NbNiGe [Pnma] by r²SCAN => density ρ 8.78 g/cm³, energy above the convex hull of competing phases -99 meV/atom, atomization energy per atom 5.52 eV per atom, total density of states (TDOS) at EF 0.55 per eV per atom